crystal, space group, case, functional, result
Sc2TeSe2, "Immm, no. 71", -, HSE06+D3, magnetic moment per atom 0.00 Bohr magnetons per atom
NbPt8, I4/mmm, -, DFT-r2SCAN, bulk modulus B0 270 GPa
L12 Pd3Sn, Pm-3m, (111) surface, DFT-r2SCAN, E_surf 1.28 J/m^2
AlB2-type HfB2, -, (10-12) surface plane, DFT-r2SCAN, E_surf 3.64 J/m^2